Computed values

β-silicon nitride, substitutional Sc on the Si site, N_defect = 1e20 cm^-3, charge state -1, free-carrier scattering omitted by r2SCAN + T-matrix and Boltzmann transport (remark: this method missed its lab check on dopants that give free carriers; the defect's scattering is probably a little low; this method makes the pure crystal's conductivity far too high) -> κ_lat perpendicular to c at 300 K 63.7 W m⁻¹ K⁻¹, κph(300 K) along c 115 W m⁻¹ K⁻¹
clean W(110), reaction Mo(NtBu)2(NMe2)2 → Mo(NtBu)2(NMe2)* + NMe2* (Mo(NtBu)2(NMe2)2 = bis(tert-butylimido)bis(dimethylamido)molybdenum) at a full inhibitor layer of butanethiol (bound by BuSH → C4H9* + S* + ½ H2; 2.7 per nm²), less one molecule per cell,, 1.48 nm² supercell by rev-vdW-DF2//r2SCAN+rVV10 (remark: not checked against measurements) -> ETS relative to the separated reactants -0.24 eV, energy barrier with respect to the adsorbed state 0.67 eV, change in transition-state energy due to the inhibitor (inhibited − uninhibited, most favorable site on each) 4.51 eV, energy of the adsorbed products relative to the separated reactants -0.40 eV
acetylacetone (enol) adsorbed on bare monoclinic WO3(001), molecular adsorption, coverage 0.92 nm⁻² by rev-vdW-DF2//r2SCAN+rVV10 -> energy of adsorption, negative when adsorption is favorable -1.13 eV
hydroxyl-terminated monoclinic HfO₂(1̄11) with 2.3 terminal and 2.3 bridged OH per nm², band of the symmetric C-H stretch of CH2 bonded to C and S (one mode per cell) at the reacting site after the step OH* + EtSH → SEt* + H2O, cell area 1.3 nm² by rev-vdW-DF2 (remark: the product may have lower forms) -> avg. bond length (stretching bonds) 1.101 Å
anatase TiO2 with 3 Ga for Ti and 1 interstitial Ga in 16 formula units, lowest arrangement found, stress-free, space group P1, the ideal anatase cell's axes a ≤ b, single domain at 0 K and fixed strain by r2SCAN+rVV10 with PBEsol's Born charges and ε∞ (remark: this method missed its lab check; the cell is polar, so this may be a frozen ferroelectric's response) -> orientationally averaged static dielectric constant 44.8, total (electronic + ionic) dielectric constant along a 47.6, static dielectric tensor component εbb 61.5, c-axis static dielectric constant 25.5
polar orthorhombic (Pca21) Hf0.5Zr0.5O2 with Sr on 9.38% of the cation sites and compensating vacancies on 4.69% of the O sites, stress-free, one quasi-random Zr15Hf14Sr3O61 cell by r2SCAN+rVV10 (remark: not checked against measurements) -> ε∞ (mean) 4.69
amorphous In-Ga-Zn oxide (In:Ga:Zn = 2:1:1), O atom (neighbours Ga at 1.85 Å (which has 4 O), Ga at 1.97 Å (5 O), In at 2.13 Å (6 O); 2.36 Å from the defect) at an O vacancy holding one H (charge +1; as H on metal; the missing O was bonded to 2 Ga and 1 Zn; nearest metals Ga at 1.9 Å, Zn at 1.9 Å, Ga at 2.4 Å, Ga at 2.4 Å and Ga at 3.4 Å) by LAK on r2SCAN geometries (remark: such values missed their lab check; a learned potential made the glass) -> ¹⁷O C_Q 4.68 MHz, EFG tensor asymmetry 0.65
clean Ru(0001), O atom (bonded to C, and to 2 Ru of the surface) of intact adsorbed butanal, adsorbed at an areal density of 0.99/nm² by RPBE ΔSCF on r2SCAN+rVV10 geometries (remark: not checked against measurements) -> core-level O 1s binding-energy shift (relative to O bonded to C in gaseous butanal, after adding the adsorbate-free surface's work function) -2.37 eV